Calculated properties

| compound | case | method | result |
|---|---|---|---|
| the transition state of the gas-phase protolysis HfFI3 + HI → HfI4 + HF | singlet path | ωB97X-D3(BJ) | length of the breaking Hf–F bond 2.07 Å; Mayer bond order (MBO) of the Hf–F bond being broken 0.61; length of the breaking H–I bond 1.80 Å; Mayer bond order (MBO) of the H–I bond being broken 0.62; length of the developing hafnium–iodine bond 2.97 Å; Mayer bond order (MBO) of the Hf–I bond being formed 0.55 |
| intermediate structure of the gas-phase ligand exchange HfF₄ + Al(N(CH₃)₂)3 ⟶ Hf(N(CH₃)₂)F₃ + Al(N(CH₃)₂)2F | spin multiplicity 1, containing both the breaking and the forming bonds | ωB97X-D3(BJ) | Hf–F distance (bond broken in the reaction) 2.24 Å; hafnium-fluorine bond order from Mayer analysis for the bond that the reaction breaks 0.33; Al–N distance (bond broken in the reaction) 1.88 Å; aluminum-nitrogen bond order from Mayer analysis for the bond that the reaction breaks 0.75; r(Hf–N) for the bond made in the reaction 2.36 Å; Mayer bond order of the Hf–N bond formed in the reaction 0.45 |
| the product complex of the gas-phase ligand exchange Hf(CH3)3F + Al(CH3)3 → Hf(CH3)4 + Al(CH3)2F | singlet | ωB97X-D3(BJ) | Hf–F distance (bond broken in the reaction) 2.11 Å; hafnium-fluorine bond order from Mayer analysis for the bond that the reaction breaks 0.47; Al–C distance (bond broken in the reaction) 2.06 Å; aluminum-carbon bond order from Mayer analysis for the bond that the reaction breaks 0.73; r(Hf–C) for the bond made in the reaction 2.51 Å; Mayer bond order of the Hf–C bond formed in the reaction 0.41 |